Calculated properties

* double perovskite Sr2DyRuO6: r2SCAN shifted to the HSE06 gap refractive index at long wavelengths 2.21, electronic permittivity 4.89, refractive index at 589 nm 2.35, birefringence at long wavelengths 0.022, birefringence at 589 nm 0.047, onset of direct absorption at 1 per μm 2.90 eV